{"compound": "Ti2Mg5", "space_group": "R-3m", "method": "EAM (force field)", "V/N [A^3/atom]": 21.1}